Computed values

compound; system; theory; O-H bond length in the transition state (breaking bond) [Å]; imaginary frequency of the transition state (magnitude, rigid slab) [cm⁻¹]; Q_ads^TS (Bader, net) [e]; ZPVE correction to the forward barrier height [eV]
the reaction H2O* → OH* + H* on Rh(111) precovered with 1.3 hfac per nm²; 1.57 nm² cell, hfac: hexafluoroacetylacetonate; rev-vdW-DF2; 1.59; 711; -0.25; -0.23